First-principles data

compound & space group & method & remark & result & experiment \\
\hline
HgMn3SeTe3 & P3m1 & DFT-r2SCAN & not the ground state & crystal density 5.476 g/cm³; mean nearest-neighbor separation 2.693 Å; a-axis lattice constant 4.475 Å; lattice constant c 14.46 Å; average nearest-neighbor distance at the 4-coordinate Mn site 2.708 Å & - \\
HfTiSi & No. 129 & DFT-r2SCAN & - & crystal density 8.234 g/cm³; mean nearest-neighbor separation 2.691 Å; a-axis lattice constant 3.759 Å; lattice constant c 7.263 Å; average nearest-neighbor distance at the 5-coordinate Hf site 2.756 Å & - \\
zinc-blende strontium oxide & No. 216 & DFT-r2SCAN & - & crystal density 3.952 g/cm³; mean nearest-neighbor separation 2.418 Å; a-axis lattice constant 5.584 Å; smallest separation between any strontium atom and another atom 2.418 Å & SrO (cubic, Fm-3m): density = 4.99 g/cm³ (single crystal, 300 K) \\
defect stannite zinc gallium selenide & - & DFT-r2SCAN & - & crystal density 5.138 g/cm³; mean nearest-neighbor separation 2.433 Å; a-axis lattice constant 5.463 Å; lattice constant c 11.28 Å; average nearest-neighbor distance at the 4-coordinate Ga site 2.429 Å & ZnGa2Se4 (phase not stated): density = 5.21 g/cm³ (defect chalcopyrite structure uncertain) \\
Al$_4$BN$_5$ & No. 160 & DFT-r2SCAN & - & crystal density 3.277 g/cm³; mean nearest-neighbor separation 1.788 Å; a-axis lattice constant 3.006 Å; lattice constant c 36.68 Å; d$_{avg}$ (N site to first-shell neighbours) 1.836 Å & - \\
Hg$_8$SSe$_7$ & No. 156 & DFT-r2SCAN & - & crystal density 7.800 g/cm³; mean nearest-neighbor separation 2.655 Å; a-axis lattice constant 4.349 Å; lattice constant c 28.46 Å; average nearest-neighbor distance at the 4-coordinate Hg site 2.665 Å & - \\
Ti$_4$GaSiN$_2$ & No. 187 & DFT-r2SCAN & - & crystal density 5.236 g/cm³; mean nearest-neighbor separation 2.236 Å; a-axis lattice constant 2.988 Å; lattice constant c 13.01 Å; average nearest-neighbor distance at the 3-coordinate Ti site 2.083 Å & - \\
In$_3$Al$_2$P$_3$Sb$_2$ & No. 160 & DFT-r2SCAN & - & crystal density 4.502 g/cm³; mean nearest-neighbor separation 2.538 Å; a-axis lattice constant 4.239 Å; lattice constant c 52.26 Å; average nearest-neighbor distance at the 4-coordinate P site 2.548 Å & - \\
Zr$_2$WAu & No. 225 & DFT-r2SCAN & - & crystal density 12.24 g/cm³; mean nearest-neighbor separation 2.917 Å; a-axis lattice constant 6.737 Å; average nearest-neighbor distance at the 8-coordinate W site 2.917 Å & - \\
Au$_3$AgCu$_2$ & No. 123 & DFT-r2SCAN & - & crystal density 14.78 g/cm³; mean nearest-neighbor separation 2.713 Å; a-axis lattice constant 2.888 Å; lattice constant c 11.13 Å; d$_{avg}$ (Au site to first-shell neighbours) 2.833 Å & - \\
PtPdCu$_6$ & No. 123 & DFT-r2SCAN & - & crystal density 11.39 g/cm³; mean nearest-neighbor separation 2.599 Å; a-axis lattice constant 3.681 Å; lattice constant c 7.349 Å; average nearest-neighbor distance at the 12-coordinate Pd site 2.600 Å & - \\
Cs2CaZn2Se3S & Cm & DFT-HSE06 & - & crystal density 4.418 g/cm³; mean nearest-neighbor separation 2.752 Å; a-axis lattice constant 15.95 Å; b 4.186 Å; lattice constant c 8.386 Å; lattice angle β of the conventional cell 108.7 ° & - \\